Crystal; Symmetry; Method; Result
BiScTe3; R3m; r2SCAN+rVV10; "density-of-states mass of the electrons 3.16 mₑ; density-of-states mass of the holes 0.64 mₑ; electrons' least distance to the next band, among the states near their edge 0.41 eV; electron mass in the lightest direction 0.94 mₑ; electron mass in the heaviest direction 1.29 mₑ; distance from the electrons' edge to the other spin's 0.00 eV"
Ho6OsO12; R-3; r2SCAN+rVV10; "density-of-states mass of the electrons 3.94 mₑ; density-of-states mass of the holes 4.09 mₑ; electrons' least distance to the next band, among the states near their edge 3.94 eV; electron mass in the lightest direction 4.43 mₑ; electron mass in the heaviest direction 5.65 mₑ; distance from the electrons' edge to the other spin's 0.61 eV"
ZnAl2S4; I-4; r²SCAN; "density-of-states mass of the electrons 0.56 mₑ; density-of-states mass of the holes 4.00 mₑ; electrons' least distance to the next band, among the states near their edge 0.10 eV; electron mass in the lightest direction 0.38 mₑ; electron mass in the heaviest direction 0.86 mₑ; distance from the electrons' edge to the other spin's 0.00 eV"
stannite-type CuZn2GaSe4; -; a calculation of effective masses (r2SCAN on HSE06's structure, without spin-orbit coupling); "density-of-states mass of the electrons 0.11 mₑ; density-of-states mass of the holes 1.07 mₑ; mean hole mass 0.86 mₑ; electrons' least distance to the next band, among the states near their edge 1.51 eV; electron mass in the lightest direction 0.11 mₑ; electron mass in the heaviest direction 0.12 mₑ"
BiScS3; Pnma; r2SCAN+rVV10, without spin-orbit coupling, at 300 K; "density-of-states mass of the electrons 0.44 mₑ; density-of-states mass of the holes 2.25 mₑ"
AgAlTe2; I-42d; r2SCAN+rVV10; "density-of-states mass of the electrons 0.14 mₑ; density-of-states mass of the holes 0.60 mₑ; electrons' least distance to the next band, among the states near their edge 0.42 eV; electron mass in the lightest direction 0.14 mₑ; electron mass in the heaviest direction 0.15 mₑ; distance from the electrons' edge to the other spin's 0.00 eV"
CaLa3AlS7; P63; a calculation of effective masses (r2SCAN on HSE06's structure, without spin-orbit coupling); "density-of-states mass of the electrons 3.57 mₑ; density-of-states mass of the holes 1.58 mₑ; mean hole mass 1.06 mₑ; electrons' least distance to the next band, among the states near their edge 0.00 eV; electron mass in the lightest direction 1.83 mₑ; electron mass in the heaviest direction 3.02 mₑ"
NaZnAs; P4/nmm; r2SCAN+rVV10; "density-of-states mass of the electrons 0.49 mₑ; density-of-states mass of the holes 1.78 mₑ; electrons' least distance to the next band, among the states near their edge 0.13 eV; electron mass in the lightest direction 0.17 mₑ; electron mass in the heaviest direction 5.07 mₑ; distance from the electrons' edge to the other spin's 0.00 eV"
AgW2SbO8; C2/m; r2SCAN+rVV10; "density-of-states mass of the electrons 7.80 mₑ; density-of-states mass of the holes 2.39 mₑ; electrons' least distance to the next band, among the states near their edge 0.08 eV; electron mass in the lightest direction 6.25 mₑ; electron mass in the heaviest direction 8.96 mₑ; distance from the electrons' edge to the other spin's 0.00 eV"
Ga3BN4; Cm; r2SCAN+rVV10; "density-of-states mass of the electrons 0.28 mₑ; density-of-states mass of the holes 1.13 mₑ; electrons' least distance to the next band, among the states near their edge 1.42 eV; electron mass in the lightest direction 0.27 mₑ; electron mass in the heaviest direction 0.31 mₑ; distance from the electrons' edge to the other spin's 0.00 eV"
Ba16Sn7CS32; P1; r2SCAN+rVV10, without spin-orbit coupling, at 300 K; "density-of-states mass of the electrons 0.55 mₑ; density-of-states mass of the holes 9.80 mₑ"
SrV2O5; Pmmn; r2SCAN+rVV10; "density-of-states mass of the electrons 6.30 mₑ; density-of-states mass of the holes 15.22 mₑ; electrons' least distance to the next band, among the states near their edge 0.00 eV; electron mass in the lightest direction 1.20 mₑ; distance from the electrons' edge to the other spin's 0.00 eV; electrons' distance to the next band at their edge 0.23 eV"